Computed values

With r2SCAN ΔSCF on r2SCAN+rVV10 geometries, we obtain for a surface Co atom (bonded to 7 Si, and to Cl of the adsorbate; 0.5 Å below the adsorbate-free surface's top heavy atom; one of 2 alike) beside intact adsorbed SnCl4 on Si-terminated bare CoSi<sub>2</sub>(111) surface (outermost trilayer Si-Co-Si) (adsorption density 0.91 nm⁻²) (remark: its lab check passed, but had no case like this; partly dissociated, with a bond stretched by over 18%; at best metastable, as a reacted form is lower) a core-level Co 2p3/2 binding-energy shift (relative to the substrate's own line) of -0.30 eV, an initial-state part of the Co 2p3/2 shift (relative to the substrate's own line) of -0.13 eV and a final-state (screening) part of the Co 2p3/2 shift (relative to the substrate's own line) of -0.17 eV.
With r2SCAN+rVV10, we obtain for the reaction GeH2C4H9* → GeH3* + CH2C(CH3)2(g) (β-hydride elimination; the group's β H atom goes to the Ge atom that bore the alkyl) at the two atoms of one dimer (Ge-GeH2C4H9 and Ge-H) on otherwise H-covered Si(001)-2×1, with its top layer of Ge (cell area 2.36 nm²) (remark: its k-points omit Γ, so the gap may be too wide) a computed gap of the thin slab with its surface states (before the step) of 2.01 eV, a computed gap of the thin slab with its surface states (at the transition state) of 1.55 eV and a computed gap of the thin slab with its surface states (after the step, with any gaseous product gone) of 2.01 eV.
Calculations on SiH<sub>3</sub> on the (0001) face of ruthenium precovered by N,N′-dimethylacetamidinate at 3.1 per nm² (1.59 nm² cell, Me-amd: N,N'-dimethylacetamidinate) with RPBE//rev-vdW-DF2 (remark: the same calculation in rev-vdW-DF2 missed its lab check on clean surfaces) yield a formation energy (against SiH4(g) and H2(g)) of -1.02 eV.
Calculations on EtCpH adsorbed on Si-terminated NiSi2(111) precovered with 13.0 Si per nm² (1.15 nm² cell, EtCpH: 1-ethylcyclopentadiene) with optB88-vdW//rev-vdW-DF2 (remark: the same calculation in rev-vdW-DF2 missed its lab check on clean surfaces; the surface itself rearranges) yield an adsorption energy (negative if bound) of -1.98 eV and a change in adsorption energy from the clean surface (positive if weaker) of -0.47 eV.
With r2SCAN ΔSCF on r2SCAN+rVV10 geometries, we obtain for an F atom (bonded to Zr of the surface) of reacted CF2 (split into CHFO (with OH from the slab, on Zr) and F (on Zr)) on monoclinic ZrO<sub>2</sub>(-111) hydroxylated to 4.5 bridged OH groups/nm² (adsorption density 0.75 nm⁻²) (remark: not checked against measurements; other products may be lower) a core-level F 1s binding-energy shift (relative to F bonded to C in gaseous CF2) of -7.06 eV, an initial-state part of the F 1s shift (relative to F bonded to C in gaseous CF2) of -4.46 eV and a final-state (screening) part of the F 1s shift (relative to F bonded to C in gaseous CF2) of -2.60 eV.
Calculations on Ta at the Σ3 (112)[1-10] symmetric tilt grain boundary (coherent twin) in bcc W (substituting for W, 1.36 solute atoms per nm²) with DFT-r2SCAN (remark: the solute's site lies off the boundary plane) yield a shortest Ta-W distance of 2.77 Å, a Bader charge of the Ta solute of 0.83 e and an expansion normal to the boundary, relative to the clean one of 0.02 Å.
With HSE06 on r2SCAN geometries, we obtain for a Ga atom (bonded to 4 O; 3.43 Å from the defect) at interstitial H (charge +1; as a hydroxyl; nearest metals Ga at 2.4 Å, Ga at 2.4 Å, Ga at 2.4 Å, In at 2.8 Å and In at 2.9 Å) in amorphous In-Ga oxide (In:Ga = 2:1) (remark: such values missed their lab check; a learned potential made the glass) a quadrupole coupling C_Q of ⁷¹Ga of 15.1 MHz.
With DFT-r2SCAN, we obtain for PtAl2 [Fm-3m] (fluorite-type structure, under a constant hydrostatic pressure of 8 GPa, in shear on (001) along [110], other stresses relaxed, stress and strain counted from the hydrostatic state) (remark: past the first instability in r2SCAN) a stiffness of the softest long-wavelength acoustic wave (at 10.5% shear strain) of -2.7 GPa, a stiffness of the softest long-wavelength acoustic wave (at 14% shear strain) of -8.4 GPa, a stiffness of the softest long-wavelength acoustic wave (at 21% shear strain) of -29.8 GPa and a stiffness of the softest long-wavelength acoustic wave (at 30.5% shear strain) of -25.2 GPa.